Calculated properties

compound & symmetry & system & theory & result \\
\hline
In$_{5}$N$_{2}$PAs$_{2}$ & R3m & - & rev-vdW-DF2 & average DOS within approximately ±0.2 eV of the Fermi level 0.119 states/eV per atom \\
SnGe & P3m1 & - & SCAN & average DOS within approximately ±0.2 eV of the Fermi level 0.140 states/eV per atom \\
ordered Sn$_{0.5}$Ge$_{1.5}$C & Cm & at 8 GPa & SCAN & average DOS within approximately ±0.2 eV of the Fermi level 0.253 states/eV per atom \\
Al$_{2}$B & R-3m & - & r2SCAN+D3(BJ) & average DOS within approximately ±0.2 eV of the Fermi level 0.253 states/eV per atom; unscreened plasma energy averaged over polarisation directions 9.657 eV; ω$_{p}$ (basal plane) 9.799 eV; Drude plasma energy ħω_p along the c axis 9.367 eV; product of resistivity and electron mean free path, averaged over directions 7.051 10⁻¹⁶ Ω m²; basal-plane ρλ 6.907 10⁻¹⁶ Ω m² \\
MgCdInBi & Pmmm & under uniaxial strain of -0.8% in the [001] direction & DFT-PBEsol & average DOS within approximately ±0.2 eV of the Fermi level 0.418 states/eV per atom; avg. Fermi velocity v$_{F}$ 9.317 10⁵ m/s; E$_{strain}$ 0.252 meV/atom; uniaxial stress (tension positive) -0.354 GPa \\
MgLaGa$_{2}$ & P4/mmm & - & DFT (LDA) & average DOS within approximately ±0.2 eV of the Fermi level 0.490 states/eV per atom \\
Ru3PdAl4 & Pmmm & - & DFT (r2SCAN) & average DOS within approximately ±0.2 eV of the Fermi level 0.464 states/eV per atom \\
Mg$_{4}$NiRh & Cmmm & biaxially strained by -3% in the (010) plane & r2SCAN-L & average DOS within approximately ±0.2 eV of the Fermi level 0.396 states/eV per atom; E$_{strain}$ 14.26 meV/atom; average of the two in-plane principal stresses (tension taken as positive) -4.551 GPa \\
diniobium carbide (Nb$_{2}$C) & P-3m1 & biaxially strained by +2.4% in the (10-10) plane & hybrid DFT (HSE06) & average DOS within approximately ±0.2 eV of the Fermi level 0.207 states/eV per atom; avg. Fermi velocity v$_{F}$ 3.719 10⁵ m/s; E$_{strain}$ 18.79 meV/atom; average of the two in-plane principal stresses (tension taken as positive) 9.875 GPa \\
WCoGe & P6$_{3}$mc & - & WC & average DOS within approximately ±0.2 eV of the Fermi level 0.929 states/eV per atom \\
Sc$_{2}$Ge & P4/nmm & lattice parameters set to Ti$_{2}$Ge values & HSE12s & average DOS within approximately ±0.2 eV of the Fermi level 0.326 states/eV per atom \\
In$_{4}$GaP$_{3}$Bi$_{2}$ & Imm2 & - & r2SCAN+SOC & average DOS within approximately ±0.2 eV of the Fermi level 0.038 states/eV per atom \\